Computed values

crystal, symmetry, system, method, remark, maximum zone-center phonon frequency (no LO-TO splitting) [cm-1]
Li4Cl3Br, Pm-3m, under biaxial strain of +2.4% in the (001) plane, r²SCAN, without LO-TO splitting, 328
V3Cu, Cmmm, at a pressure of 5 GPa, LDA, without LO-TO splitting, 294
MgRh2Ga, Fm-3m, -, r²SCAN, without LO-TO splitting, 327
Y6SnSiC2, Fm-3m, -, MACE-MPA-0 (machine-learned potential), without LO-TO splitting, 473
BaAg2GaGe, I-4m2, -, PET-MAD-S 1.6 (machine-learned potential), without LO-TO splitting, 154
CsLiZrBr4Cl2, C2, -, GGA-PBEsol, without LO-TO splitting, 315
epsilon-TiO, -, under biaxial strain of -2.4% in the (10-10) plane, r²SCAN, without LO-TO splitting, 609
In3GaSe3S, Cm, -, SevenNet-0+D3(BJ) (machine-learned potential), without LO-TO splitting, 268
PdAuZn, I4mm, +1.5% biaxial strain in the (001) plane, HSE06, without LO-TO splitting, 176
TaAu, Cmme, -, WC, without LO-TO splitting, 190
NbAuAl2, P4/mmm, "+2% biaxial strain in the (100) plane, other dimensions held", r²SCAN, without LO-TO splitting, 310
In2Y6Ga3Si, I4mm, -, SevenNet-l3i5 (machine-learned potential), without LO-TO splitting, 237
RbLi2ScAs2, P-3m1, -, MACE-MPA-0 (machine-learned potential), without LO-TO splitting, 415
Mg2Rh3In, Cmmm, -2.25% uniaxial deformation along [100], HSE06, without LO-TO splitting, 319
HfZrO4, P-4m2, "+3% shear, axes [001] and [110]", GGA-PBEsol, without LO-TO splitting, 657
YVS4, P-1, at a pressure of 1 GPa, rVV10, without LO-TO splitting, 514
Cd5HgSe4Te2, P3m1, +1.5% uniaxial deformation along [11-20], GGA-PBEsol, without LO-TO splitting, 190
Ag2InO4, I4_1/a, -, r²SCAN, without LO-TO splitting, 557
Ti2MoAu, P4/mmm, -, PET-OMAD-S (machine-learned potential), without LO-TO splitting, 303
Hf5TiS6, P-62m, +2% biaxial strain in the (0001) plane, r²SCAN, without LO-TO splitting, 351
Sc2HfInC, P4/mmm, +1.5% uniaxial strain along [110], MACE-MPA-0 (machine-learned potential), without LO-TO splitting, 369
BaSr2Ga, P4/mmm, -, MACE-MPA-0 (machine-learned potential), without LO-TO splitting, 111
RbNaMgO2, C2/c, at a pressure of 15 GPa, GGA-PBEsol, without LO-TO splitting, 708
ZnAu2Al, P6_3/mmc, -, HSE06, without LO-TO splitting, 285